Simulation summary

## fluorinated rutile TiO2(110) surface with 5.2 terminal and 5.2 bridging F atoms per nm², etch step *TiF2 + HF(g) → *TiF2-F + H (on 1 O) (HF splitting its H-F bond), initial bond lengths of one Ti at the site: Ti–O 1.86, 1.90, 1.90, 2.02 Å and Ti–F 1.97, 1.97 Å, 1.15 nm² cell
r2SCAN+rVV10 results
remark: sensitive to the slab's thickness; the surface is metastable, as it has a lower form
Bader charge of the reacting Ti at the TS: 2.41 e
Bader charge of the reacting O at the TS: -1.27 e
Bader charge of the reacting F at the TS: -0.65 e
Bader charge of the reacting H at the TS: 0.67 e

## clean TiN(100) surface, reaction MoCp2H2 → MoH2(C5H5)* + C5H5* (MoCp2H2 = bis(cyclopentadienyl)dihydridomolybdenum) at a full inhibitor layer of bis(dimethylamino)dimethylsilane (bound by SiMe2(NMe2)2 → SiC4H12N* + C2H6N*; 1.1 per nm²), 1.78 nm² surface unit cell
r2SCAN+rVV10 results
net Bader charge of the reacting Ti atom at the TS: 1.86 e
net Bader charge of the reacting N atom at the TS: -1.73 e
net Bader charge of the reacting Mo atom at the TS: 1.25 e

## bare TiSi2(001) in the C54 phase, reaction Mo(NMe2)4 → Mo(NMe2)3* + NMe2* (Mo(NMe2)4 = tetrakis(dimethylamido)molybdenum), 1.57 nm² surface unit cell
r2SCAN+rVV10 results
remark: other bonds change too; the slab has a lower form
net Bader charge of the reacting Ti atom at the TS: 1.39 e
net Bader charge of the reacting Si atom at the TS: -0.45 e
net Bader charge of the reacting Mo atom at the TS: 1.26 e
net Bader charge of the reacting N atom at the TS: -1.23 e